Simulation summary

AlIr (space group Pm-3m), Sb_Al center by r2SCAN (remark: not checked against measurements; the ideal crystal is unstable in this method; may not be converged with the cell's size) → solution energy of Sb relative to bulk Sb and bulk Al 4.97 eV
rutile SnO2 (space group P42/mnm), Ag on Sn's site, charge -1, spin 1, about D2h symmetry, nucleus: Sn with 6 O at 2.02 to 2.08 Å, 3.72 Å from the atom with the most spin, mean of 4 alike by HSE06 (remark: the isotropic part lacks core polarization) → ¹¹⁹Sn isotropic hyperfine parameter -4.37 MHz, ¹¹⁹Sn dipolar hyperfine coupling T (A∥ = a_iso + 2T) -2.77 MHz
H absorbed interstitially just under the Al-terminated Al3Ti(110) surface, H coverage 10.0 atoms/nm² (7 per cell), most weakly bound atom at its most stable site 2.15–5 Å below the surface, the rest staying adsorbed by rev-vdW-DF2 → Δz of H from the topmost clean-surface atoms (positive outward) -3.89 angstrom, nearest-neighbor H–Ti distance 1.80 angstrom, nearest-neighbor H–Al distance 1.97 angstrom, d(H–H) to the nearest other atom of the adlayer 4.33 angstrom, H Bader charge -1.07 e
HfO2(-111) (monoclinic, clean surface), surface Hf atom (bonded to 6 O, and to N of the adsorbate; 1.1 Å below the adsorbate-free surface's top heavy atom) beside intact adsorbed HNMe2, surface concentration Γ = 0.76 nm⁻² by PBEsol ΔSCF on r2SCAN+rVV10 geometries (remark: its lab check passed, but had no case like this; its calibration, in a metal, may not carry over; less sure for a transition metal in a compound) → binding energy Eb of the hafnium 4f7/2 level with respect to the vacuum level of the surface without adsorbates (calibrated to one measured line) 21.40 eV
hydroxylated alpha-Al2O3 (0001) carrying 15.3 × 10¹⁴ bridging OH/cm², band of the O-H stretch of OH bonded to two Al (2 modes per cell) at the reacting site after the step O-H* + O-SiMe2(NMe2)* → (O)2SiMe2* + HNMe2 (earlier: SiMe2(NMe2)2 binds at O-H and loses NMe2 as HNMe2), lateral cell size 1.4 nm² by rev-vdW-DF2 (remark: not checked against measurements; the product may have lower forms) → surface-normal component of the infrared intensity per cell 18 km/mol
amorphous In-Zn oxide (In:Zn = 5:1), Zn atom (bonded to 4 O; 2.72 Å from the defect) at an O vacancy (charge +2; the missing O was bonded to 2 In and 2 Zn; nearest metals Zn at 2.3 Å, In at 2.4 Å, In at 2.4 Å, Zn at 2.7 Å and In at 3.8 Å) by r2SCAN (remark: not checked against measurements; a learned potential made the glass; without the cell's charged background, about 0.2 eV higher per unit of positive charge; with the core hole its sign may differ) → Zn 1s binding energy shift without final-state effects, relative to the Zn average in the defect-free film 0.43 eV, change in the atom's initial-state Zn 1s binding energy on introducing the defect 0.55 eV
interstitial Ga near the interface of amorphous SiO2 on amorphous InGaZnO4 (model 2), 2.3 Å into the amorphous SiO2 from interface 2, bonded to 4 O at charge +3, bonded to 1 O at charge +1, Fermi level at the VBM of amorphous InGaZnO4, against α-Ga by r2SCAN (remark: one site in one model; its depth differs with its charge; not checked against measurements) → formation energy, charge state +2 -2.51 eV
reconstructed F-terminated a-SiO2 surface, one impact of a neutral 50 eV Ar atom, normal incidence, aimed 0.1 Å from the highest Si atom, on a line passing 0.89 Å from an F 0.8 Å above the top and 0.10 Å from an Si 0.4 Å below the top, slab at 0 K by r2SCAN molecular dynamics (remark: one trajectory, not a mean; a learned potential made the glass) → peak recoil kinetic energy of any single F atom in the slab 18.92 eV
ScN (space group Fm-3m), [111] tensile deformation with full transverse and shear relaxation by r2SCAN (remark: past the first instability in r2SCAN) → lateral strain in the [1-10] direction at 25% elongation -1.1 %, lateral strain in the [1-10] direction at 27.5% elongation -0.8 %, lateral strain in the [1-10] direction at 30% elongation -0.6 %, lateral strain in the [1-10] direction at 32.5% elongation -0.4 %, lateral strain in the [1-10] direction at 35% elongation -0.3 %, lateral strain in the [1-10] direction at 37.5% elongation -0.2 %
TiAl (space group P4/mmm), free-standing 1.85 nm thick (111) film, indices of the four-atom cell, 8 atomic layers by r2SCAN (remark: this method missed its lab check on elements' work functions; magnetic here, unlike the bulk, perhaps spuriously) → work function 4.36 eV
initially bare ZrN(100) with 7.2 N per nm² removed and 3 F put in place of each, removal of one surface atom as NF3(g), lateral cell area of 0.84 nm² by RPBE//r2SCAN+rVV10 (remark: not checked against measurements; a rebuilt layer, which a real surface needn't reach; an upper bound; its electronic state is in doubt) → ΔE_removal at the most favorable site found, with any ligands drawn from the surface 16.02 eV
bixbyite In2O3, Si_In-Mg_In complex, charge +1, spin 1/2, on the In site with 6 O at a mean 2.18 Å and the In site with 6 O at a mean 2.19 Å, about C1 symmetry, nucleus: In with 6 O at 2.12 to 2.29 Å, 2.24 Å from the atom with the most spin by HSE06 (remark: a lower, rearranged state exists; the isotropic part lacks core polarization) → smallest-magnitude principal value of the ¹¹⁵In hyperfine tensor -61.5 MHz, indium-115 hyperfine tensor eigenvalue with the second-largest absolute value -62.2 MHz, ¹¹⁵In hyperfine A-tensor eigenvalue with the largest absolute value -69.6 MHz
HfSiO4 (space group I41/amd), B on Si's site next to P on Si's site, charge +1, spin 1/2, about Cs symmetry, nucleus: P with 4 O at 1.54 Å, part of the defect, 5.03 Å from the atom with the most spin by r2SCAN on HSE06 geometries → site spin magnetisation (Voronoi-cell integration) 0.000 electrons
anatase polymorph of TiO2 with substitution of 1 Ti by Sb and 1 O by N in every 16 formula units, stress-free Pm cell, most stable ordering found, in the frame of the ideal anatase cell with a ≤ b by PBEsol on r2SCAN+rVV10 geometries (remark: not checked against measurements) → mean Z*aa(Ti) 6.35 e, site-averaged b-axis Born effective charge of titanium 6.38 e, mean titanium Born dynamical charge along c 5.66 e, mean Z*aa(Sb) 5.70 e, site-averaged b-axis Born effective charge of antimony 5.81 e, mean antimony Born dynamical charge along c 5.25 e
amorphous Ga-Zn mixed oxide with a molar Ga-to-Zn ratio of 1:1, O atom (bonded to 2 Ga and 2 Zn at 1.86 to 2.10 Å), undefected host, quenched structure no. 7 by r2SCAN (remark: such values missed their lab check; a learned potential made the glass; the sign means little, as η is near 1) → ¹⁷O quadrupole coupling constant (C_Q) -2.23 MHz, ηQ 0.97
TiC (space group Fm-3m), diffusion of interstitial gallium by PBEsol on r2SCAN geometries (remark: not checked against measurements) → activation energy for migration in three dimensions 3.42 eV, solution energy at the highest saddle point, relative to bulk Ga 9.22 eV, energy cost of the true interstitial over the most stable form, where it replaces a host atom on its site 1.52 eV, diffusion barrier between interstitial sites, excluding paths that rest on a host atom's site 1.91 eV
AlN, Hf_Al center, charge -1, spin 1, about Cs symmetry, nucleus: Al with 4 N at 1.87 to 1.90 Å, 3.07 Å from the atom with the most spin by DD-PBE0 on HSE06 geometries (remark: the ground state is unsure; the isotropic part lacks core polarization) → isotropic ²⁷Al HFCC 15.4 MHz, b(²⁷Al) = (A∥ − A_iso)/2 -0.24 MHz
gas-phase reaction between Mo(N(CH3)2)4 and Si2H6 that forms MoH(N(CH3)2)3 and CH3N(CH3)SiH2SiH3 by PW6B95-D3(BJ)//ωB97X-D3(BJ) (remark: not checked against measurements) → enthalpy of the transition state at 298 K relative to the separated reactants for step 1 of 2 on the triplet pathway 32.0 kJ mol⁻¹
polar orthorhombic (Pca21) ZrO2 with Ce on 12.5% of the cation sites, (111) film at +2% biaxial strain, one quasi-random Zr28Ce4O64 cell, uniform polarization reversal with the polar and spacer layers swapping roles by r2SCAN (remark: the same calculation in r2SCAN+rVV10 missed its lab check; real films switch at far lower fields) → intrinsic coercive field for forward switching, from the steepest slope of the energy path 4.3 MV/cm, homogeneous-switching coercive field from the path's steepest slope, backward 3.7 MV/cm
amorphous In-Ga mixed oxide with a molar In-to-Ga ratio of 1:2, Ga atom (bonded to 4 O at 1.84 to 1.88 Å) (the lower in coupling of 2 such), undefected host, quenched structure no. 8 by HSE06 on r2SCAN geometries (remark: such values missed their lab check; a learned potential made the glass) → gallium-71 quadrupolar coupling C_Q -8.6 MHz
further Zn atom added to Rh(111) with an existing Zn coverage of 15.9 atoms nm⁻², simulation cell of 1.57 nm² in the surface plane by optB88-vdW//rev-vdW-DF2 (remark: the same calculation in rev-vdW-DF2 missed its lab check on clean surfaces; the clean surface's cell may differ in width) → change in E_ads with respect to the pristine surface (positive = less strongly bound) 1.23 eV
amorphous InGaZnO4 with a surface OH density of 6.9 nm⁻², reaction O-InEt2* + H2O → O-InEt(OH)* + C2H6 (co-reactant's ligand exchange; following O-H* + InEt3 → O-InEt2* + C2H6; the grafted In is bonded to two O of the surface), periodic cell with a 1.16 nm² cross section by rev-vdW-DF2//r2SCAN+rVV10 (remark: not checked against measurements; one patch of a glass that a learned potential made) → energy of adsorption of the unreacted species (exothermic taken as negative) -0.79 eV, reaction energy ΔE at the best site sampled, with reactants and products at infinite separation -1.09 eV
gas-phase oxidative addition Ru(CH3)Cp(CO) + CH3CH2I → Ru(C2H5)(CH3)CpI(CO) by transition-state theory with Eckart tunneling on ωB97M-V//ωB97X-D3(BJ) (remark: this method missed its lab check on rates; may be far slower at low pressure; backside and radical paths weren't searched) → log₁₀[k∞(100 °C)/(cm³ molec⁻¹ s⁻¹)] -23.0, log₁₀[k∞(200 °C)/(cm³ molec⁻¹ s⁻¹)] -21.6, log₁₀[k∞(300 °C)/(cm³ molec⁻¹ s⁻¹)] -20.6, log₁₀[k∞(400 °C)/(cm³ molec⁻¹ s⁻¹)] -19.8
BAs (F-43m) with 3.12% of the As atoms replaced by Te (1.1×10²¹ cm⁻³), neutral dopants on a regular lattice, r2SCAN cell of the dopant-free crystal, SOC off by TASK on r2SCAN geometries (remark: the same calculation in HSE06 missed its lab check) → calculated electron-induced band gap change in the pristine host (jellium model, equal carrier density) -0.020 eV, optical effective mass of the undoped host with the same number of electrons added in a jellium background 0.347 m_e, unscreened plasma frequency of the undoped host with the same number of electrons in a jellium background 2.13 eV
Rh in place of one Si atom 3.2 Å below the Si-terminated Mo3Si(110) surface by r2SCAN+rVV10 on rescaled rev-vdW-DF2 geometries (remark: the same calculation in rev-vdW-DF2 missed its lab check on pure metals) → ΔE_sub (Rh from Rh(s), Si to Si(s)) 1.35 eV
AlH2I* on Al/Cu-terminated η2-CuAl(001), Miller indices in the b < c < a setting by detailed balance with unit sticking on rev-vdW-DF2 (remark: this method missed its lab check on binding energies) → log10 of the rate constant for desorption in s⁻¹ at 200 °C -5.4, log10 of the rate constant for desorption in s⁻¹ at 300 °C -1.4, log10 of the rate constant for desorption in s⁻¹ at 400 °C 1.3
the reaction Ir(CH2CHCH2)(CO)3* → Ir(CO)3* + CH2CHCH2* on Ir(211) precovered with 2.2 CH2CHCH2 per nm², 1.82 nm² cell by rev-vdW-DF2 (remark: this method missed its lab check on clean surfaces' barriers; only an estimate, as no saddle converged) → apparent activation barrier, referenced to the gas-phase reactant -2.93 eV, ΔΔE_TS (covered − clean, each vs. gas phase) 0.84 eV
bare Si(100), with buckled dimers (p(2×2)), one impact of a neutral 25 eV Ar atom, incident at 30° from the normal, on a line that passes 0.69 Å from Si at the top and 1.27 Å from Si 1.4 Å below the top, slab at 0 K, depths below the host's highest atom, negative above it by r2SCAN molecular dynamics (remark: one trajectory, not a mean) → projectile depth d(t = 51.6 fs) 0.24 angstrom, projectile depth d(t = 80.2 fs) 0.78 angstrom, projectile depth d(t = 143.5 fs) 0.32 angstrom, projectile depth d(t = 212.5 fs) -1.24 angstrom, projectile depth d(t = 260.5 fs) -2.34 angstrom
4H-SiC, vanadium-on-silicon substitution adjacent to a phosphorus-on-carbon substitution, 4H polytype, charge 0, spin 1, on the quasi-cubic site of C and the quasi-cubic site of Si, about C3v symmetry, nucleus: V with 4 C at 1.99 to 2.47 Å and 1 P at 2.28 Å, part of the defect and with the most spin by r2SCAN on HSE06 geometries (remark: transition-metal guests' couplings missed their lab check; the orbital term is left out, and may be large) → isotropic hyperfine constant a_iso of vanadium-51 -29.1 MHz, b(⁵¹V) (A∥ = a + 2b) 36.2 MHz
β-Si3N4(0001) with 6.0 × 10¹⁴ OH/cm² and 6.0 × 10¹⁴ NH/cm², etch step (*N)2(*NH)Si(OH) + HF(g) + HF(g) → (*N)(*NH)SiF(OH) + *NH + HF(g) (HF breaking the Si-N back bond (to *N), with a second HF as the proton's relay), periodic slab with a lateral area of 1.50 nm² by r2SCAN+rVV10 (remark: the surface is metastable, as it has a lower form) → new Si-F bond length in the product 1.62 angstrom, new N-H bond length in the product 1.02 angstrom
ZrHfO4 (space group Pc), W_Hf-C_O complex, polar orthorhombic phase, Hf and Zr in alternate (001) planes, charge -1, at a 3-fold site of O, C1 symmetry, local vibrational mode: the only one, mainly a stretch of W-C by r2SCAN (remark: its lab check passed, but had no case like this) → harmonic isotopic shift Δν relative to ¹²C on ¹³C labeling of the defect's C atom -37.5 cm^-1
Ni(iPr-dad)2 adsorbed on Al/Ni-terminated NiAl(110) precovered with 4.9 C2H5 per nm², 1.64 nm² cell, iPr-dad: 1,4-diisopropyl-1,4-diazabutadiene by rev-vdW-DF2 (remark: this method missed its lab check on clean surfaces) → adsorption energy, with more negative values meaning stronger binding -0.78 eV, change in E_ads with respect to the pristine surface (positive = less strongly bound) 0.38 eV